Calculated properties

According to MACE-MPA-0 (machine-learned potential), the neutral sulfur self-interstitial in AuLaS2 in No. 51 (32-atom cell, from the pure elements) has a defect formation energy of 0.60 eV. At the r²SCAN level, a neutral H interstitial in FeZnSnO4 in Imma (28-atom cell, from the pure elements) shows a defect formation energy of 1.45 eV. According to PBEsol, a neutral hafnium vacancy (13-fold site) in Hf3Co2Si4 in No. 12 (27-atom cell, from the pure elements) has a defect formation energy of 3.32 eV. According to PBEsol+D3(BJ), the neutral iodine self-interstitial in LiCsI2 in No. 129 (64-atom cell, from the pure elements) (remark: doubtful: it includes the strain energy of another functional's geometry) has a defect formation energy of 0.25 eV.